Computed values

formula	symmetry	case	method	remark	result
InGaB2As4	Cm	at 2.5 GPa	r2SCAN	-	median energy of optical excitations 4.367 eV
Na₂BeGeAs₂	P3m1	-	AK13	-	median energy of optical excitations 4.739 eV
MoO3-II	P21/m	-	MS-B86bl	-	median energy of optical excitations 5.668 eV
Cs₃ScF₆	Fm3̄m	-	r2SCAN	doubtful: two programs disagree under PBEsol	median energy of optical excitations 13.81 eV
KNbO₃	Pm3̄m	uniaxial strain ε = -1% along [001]	r2SCAN	-	median energy of optical excitations 5.563 eV; ΔE vs. the undeformed cell 1.761 meV per atom; stress along the uniaxial loading direction (positive for tension) -4.176 GPa
KHSe	Cc	-	HSE06+BSE	-	median energy of optical excitations 5.827 eV
CaWO₄	I4₁/a	+2.25% shear deformation between [110] and [001]	r2SCAN	-	median energy of optical excitations 8.804 eV; ΔE vs. the undeformed cell 0.712 meV per atom; shear stress 0.771 GPa
Ti₄O₄TeS₃	I4mm	same cell size and shape as Zr₄O₄TeS₃	rev-vdW-DF2	-	median energy of optical excitations 1.956 eV